Calculated properties

compound; symmetry; system; method; remark; result
manganese tellurite; Pnma; gap: HSE06, wavelength: 589, thickness: 500; r²SCAN+U with independent particles and HSE06's gap, where absorption reaches 1 per μm; by direct transitions alone, 0.15 eV above the indirect gap; photon energy at which absorption reaches 1 per μm 4.14 eV
Fe4Al; I4/m; -; r2SCAN; -; "largest atomic moment 2.69 μB; magnetisation 1.95 T; size of the spin polarisation at Fermi level 49 %; lead of parallel spins over the best other order 177 meV per magnetic atom"
Ba₃Bi₂O₈; R3̄m; -; r2SCAN; -; "shear modulus 21 GPa; Young's modulus 56 GPa"
LuBi₇Ge₆O₂₄; R3; -; r²SCANh; -; calculated band gap 4.95 eV
ordered Mg₀.₂₅Zn₀.₇₅Se; P4̄3m; P on the Se site; the study of a defect (r²SCAN, against HSE06's band edges, with one trapped carrier's self-interaction removed); -; defect's formation energy in mid-gap, under the growth that favours it 0.78 eV
Pt5Cu3; R-3m; interstitial O; r2SCAN; -; "binding energy of one added O atom -0.57 eV; volume that one added O atom takes up 8.5 Å³; change of the cell's net moment with one O atom added 0.00 μB"
Ti₅TaN₆; C2/m; isolated Te solute atom; r2SCAN; -; "heat of solution of Te on N's site 7.73 eV; heat of solution of Te on N's site at saturation 8.19 eV; change of volume by one atom of Te on N's site 22.9 Å³"
LiGeSbTe₃; P1; -; HSE06; -; "calculated least direct gap 0.42 eV; calculated band gap with spin-orbit coupling 0.35 eV"
InZr₃N₂; P6₃/mmc; (101̄0) facet; RPBE; -; adsorption energy of H by RPBE -0.60 eV
K₂PdO₂; Immm; (001) facet; r2SCAN; -; surface energy 0.46 J/m2
Li2Fe3SbO8; P63mc; (10-10) surface; r²SCAN+U; -; ionization energy 5.69 eV
double perovskite Sr₂ScNbO₆; P2₁/c; -; r2SCAN; -; "density 5.19 g/cm³; cohesive energy 6.53 eV/atom"
ZnVB₄C₁₆N₁₆; P3̄m1; -; r²SCAN+rVV10; -; volume 14.7 Å³/atom
Mg₁₄HgFeSi₈O₃₂; P1̄; carriers: electrons; HSE06 with spin-orbit coupling where it matters, at 300 K; without spin-orbit coupling; density-of-states mass of the electrons in HSE06 0.59 mₑ
Ba3Al3N5; P-1; -; derived from HSE06, and from the study of doping limits (r²SCAN, against HSE06's band edges); -; span between the two doping limits 1.84 eV
Lu₇Bi₈ZrO₃₂; I222; -; B3LYP; -; calculated band gap 0.00 eV